La-Mn-Pt-Ga compound La2MnPt3Ga4 [P-4m2] by DFT-r2SCAN -> K0 113 GPa
Ba-Ir-Pd compound Ba6IrPd [C2/m] by r²SCAN+rVV10 -> modulus of rigidity (G) 8.3 GPa, Young's modulus 20.6 GPa, Poisson's ratio 0.24, mass per unit volume 4.83 g cm⁻³, bulk modulus under hydrostatic loading 12.4 GPa, universal elastic anisotropy (AU) 0.69